compound & case & theory & remark & energy of the proposed path's top relative to the gas-phase reactant [eV] \\
\hline
I2(ads) → 2 I(ads) on W(110) & - & r²SCAN+rVV10//rev-vdW-DF2 & the same calculation in rev-vdW-DF2 missed its lab check; no saddle, as the path falls straight to the products; a reactant or product has no intact minimum & -5.08 \\
breakup of surface-bound O2 into 2 adsorbed O on Al3Ta(110) terminated by Al & - & r²SCAN+rVV10//rev-vdW-DF2 & the same calculation in rev-vdW-DF2 missed its lab check; it probably has a faster way to split; no saddle, as the path falls straight to the products; a reactant or product has no intact minimum & -2.71 \\
AlBr3(ads) → AlBr2(ads) + Br(ads) on the Mo(321) surface & - & optB88-vdW//rev-vdW-DF2 & the same calculation in rev-vdW-DF2 missed its lab check; no saddle, as the path falls straight to the products; a reactant or product has no intact minimum; further bonds break past the saddle & -3.34 \\
SiH3F(ads) → SiH2F(ads) + H(ads) on the Ir(211) surface & - & RPBE//rev-vdW-DF2 & it probably has a faster way to split; no saddle was found on the path & 0.20 \\
the reaction SiH2I2* → SiHI2* + H* on Si-terminated C54-TiSi2(111) precovered with 17.6 Ti per nm² & 1.36 nm² cell & RPBE//rev-vdW-DF2 & no saddle, as the path falls straight to the products; a reactant or product has no intact minimum; further bonds break past the saddle & -3.13 \\
TiSi(210) surface reaction SiBrI3* → SiI3* + Br* (Si-terminated slab, cell edges b < c < a) & - & optB88-vdW//rev-vdW-DF2 & the same calculation in rev-vdW-DF2 missed its lab check; it probably has a faster way to split; no saddle was found on the path & -2.30 \\
O2 dissociation (O2* → 2 O*) on Ru(0001) with 1.9 preadsorbed acac ligands per nm² & 1.59 nm² cell, acac: acetylacetonate & rev-vdW-DF2 & this method missed its lab check on clean surfaces' barriers; any barrier to entering the layer is left out; no saddle, as the path falls straight to the products & -2.28 \\
the reaction Al(CH3)Cl2* → AlCl2* + CH3* on Co(0001) & - & RPBE//rev-vdW-DF2 & no saddle, as the path falls straight to the products; a reactant or product has no intact minimum & -0.03 \\